DFT results

Calculations on LiCuGa2 in Fm-3m with r2SCAN+rVV10 yield a width of the photon-energy range with indefinite permittivity of 0.00 eV, a CIELAB chroma of 4, a lightness index L* of 90, a color coordinate a* of -2, a CIELAB yellow-blue coordinate b* of -3 and a minimum ħω_p over polarizations of 8.03 eV.

Calculations on TbCu4Au intermetallic in F-43m with r2SCAN yield a width of the photon-energy range with indefinite permittivity of 0.00 eV, a CIELAB chroma of 11, a lightness index L* of 76, a color coordinate a* of -10, a CIELAB yellow-blue coordinate b* of -5 and a minimum ħω_p over polarizations of 3.44 eV.

Calculations on Cu<sub>2</sub>HgGeTe<sub>3</sub>S in Cm, no. 8 with r2SCAN+rVV10 yield a width of the photon-energy range with indefinite permittivity of 0.00 eV, a CIELAB chroma of 2, a lightness index L* of 64, a color coordinate a* of 1, a CIELAB yellow-blue coordinate b* of -2 and a solar absorptivity of a planar surface of 64 %.

Calculations on SrGa<sub>5</sub>Si in P4/mmm, no. 123 with r2SCAN yield a width of the photon-energy range with indefinite permittivity of 0.73 eV, a CIELAB chroma of 2, a lightness index L* of 87, a color coordinate a* of 0.00, a CIELAB yellow-blue coordinate b* of -2 and a minimum ħω_p over polarizations of 1.83 eV.

Calculations on L12 Fe<sub>3</sub>Ga with r2SCAN yield a width of the photon-energy range with indefinite permittivity of 0.00 eV, a CIELAB chroma of 8, a lightness index L* of 85, a color coordinate a* of 2, a CIELAB yellow-blue coordinate b* of 8 and a minimum ħω_p over polarizations of 3.69 eV.

With r2SCAN+rVV10, we obtain for IrPdPt in P4/nmm, no. 129 a width of the photon-energy range with indefinite permittivity of 0.00 eV, a CIELAB chroma of 2, a lightness index L* of 90, a color coordinate a* of 1, a CIELAB yellow-blue coordinate b* of 2 and a minimum ħω_p over polarizations of 4.83 eV.

With r2SCAN, we obtain for TaCrGe in P-62m a width of the photon-energy range with indefinite permittivity of 0.00 eV, a CIELAB chroma of 2, a lightness index L* of 78, a color coordinate a* of -2, a CIELAB yellow-blue coordinate b* of 0.0 and a minimum ħω_p over polarizations of 1.64 eV.

Calculations on Mg<sub>2</sub>Ga in Pnma, no. 62 with r2SCAN yield a width of the photon-energy range with indefinite permittivity of 0.00 eV, a CIELAB chroma of 2, a lightness index L* of 90, a color coordinate a* of -1, a CIELAB yellow-blue coordinate b* of -2 and a minimum ħω_p over polarizations of 5.39 eV.

Calculations on CaGaN in P4/nmm with r2SCAN yield a width of the photon-energy range with indefinite permittivity of 0.70 eV, a CIELAB chroma of 18, a lightness index L* of 64, a color coordinate a* of 12, a CIELAB yellow-blue coordinate b* of 13 and a minimum ħω_p over polarizations of 1.92 eV.

Calculations on Y<sub>5</sub>Pt<sub>2</sub>In<sub>4</sub> in Pbam, no. 55 with r2SCAN yield a width of the photon-energy range with indefinite permittivity of 0.00 eV, a CIELAB chroma of 1, a lightness index L* of 77, a color coordinate a* of 1, a CIELAB yellow-blue coordinate b* of 0.0 and a minimum ħω_p over polarizations of 1.80 eV.

With r2SCAN, we obtain for Lu<sub>7</sub>SbSe<sub>7</sub> in F-43m, no. 216 a width of the photon-energy range with indefinite permittivity of 0.00 eV, a CIELAB chroma of 15, a lightness index L* of 44, a color coordinate a* of 8, a CIELAB yellow-blue coordinate b* of -13 and a minimum ħω_p over polarizations of 3.88 eV.

Calculations on MnHg<sub>2</sub>In<sub>4</sub>Sn<sub>2</sub> in C2/m, no. 12 with r2SCAN yield a width of the photon-energy range with indefinite permittivity of 0.00 eV, a CIELAB chroma of 1, a lightness index L* of 89, a color coordinate a* of 0.00, a CIELAB yellow-blue coordinate b* of 1 and a minimum ħω_p over polarizations of 2.90 eV.

With r2SCAN, we obtain for Zr<sub>8</sub>C<sub>3</sub>N<sub>4</sub> in C2/m, no. 12 a width of the photon-energy range with indefinite permittivity of 0.00 eV, a CIELAB chroma of 14, a lightness index L* of 76, a color coordinate a* of 0.00, a CIELAB yellow-blue coordinate b* of 14 and a minimum ħω_p over polarizations of 3.43 eV.

Calculations on Mg<sub>4</sub>Pd<sub>3</sub>Cu in Im-3m, no. 229 with r2SCAN yield a width of the photon-energy range with indefinite permittivity of 0.00 eV, a CIELAB chroma of 12, a lightness index L* of 84, a color coordinate a* of 9, a CIELAB yellow-blue coordinate b* of 8 and a minimum ħω_p over polarizations of 6.61 eV.

With r2SCAN, we obtain for Cs<sub>3</sub>AgAu<sub>3</sub> in Cmcm, no. 63 a width of the photon-energy range with indefinite permittivity of 0.11 eV, a CIELAB chroma of 4, a lightness index L* of 64, a color coordinate a* of 0.00, a CIELAB yellow-blue coordinate b* of 4 and a minimum ħω_p over polarizations of 1.26 eV.

Calculations on LaPo in Fm-3m, no. 225 with r2SCAN yield a width of the photon-energy range with indefinite permittivity of 0.00 eV, a CIELAB chroma of 18, a lightness index L* of 46, a color coordinate a* of 18, a CIELAB yellow-blue coordinate b* of -4 and a minimum ħω_p over polarizations of 4.64 eV.

With r2SCAN+rVV10, we obtain for Y<sub>4</sub>BiSe<sub>3</sub> in Pm-3m, no. 221 a width of the photon-energy range with indefinite permittivity of 0.00 eV, a CIELAB chroma of 14, a lightness index L* of 46, a color coordinate a* of 11, a CIELAB yellow-blue coordinate b* of -9 and a minimum ħω_p over polarizations of 4.99 eV.

With r2SCAN, we obtain for MgAl<sub>2</sub>Zr<sub>7</sub>N<sub>11</sub> in Cm, no. 8 a width of the photon-energy range with indefinite permittivity of 0.18 eV, a CIELAB chroma of 23, a lightness index L* of 43, a color coordinate a* of 8, a CIELAB yellow-blue coordinate b* of -21 and a minimum ħω_p over polarizations of 0.08 eV.

With r2SCAN, we obtain for Li5Ti8O16 in P1 a width of the photon-energy range with indefinite permittivity of 0.86 eV, a CIELAB chroma of 36, a lightness index L* of 67, a color coordinate a* of -21, a CIELAB yellow-blue coordinate b* of 29 and a minimum ħω_p over polarizations of 0.51 eV.